DFT results

reaction Cu(hfac)(cod)* + H* → Cu(cod)* + Hhfac* on Cu(111), Hhfac: hexafluoroacetylacetone (enol), cod: 1,5-cyclooctadiene, hfac: hexafluoroacetylacetonate; harmonic transition-state theory on rev-vdW-DF2 (remark: this method missed its lab check on barriers; a lower minimum than the products' lies just after the saddle; DFT didn't follow the whole path); log10 of the backward rate constant in site⁻¹ s⁻¹ at 300 °C and unit coverages 9.3
surface step CH3CH2C(O)CHCHCHCH* + O* → CH3CHC(O)CHCHCHCH* + OH* on the (111) face of nickel; harmonic transition-state theory on optB88-vdW//rev-vdW-DF2 (remark: the same calculation in rev-vdW-DF2 missed its lab check on barriers; close to its periodic image, so may depend on the cell's size; the barrier may be too low, as DFT didn't follow the whole path); log10 of the backward rate constant in site⁻¹ s⁻¹ at 300 °C and unit coverages 7.2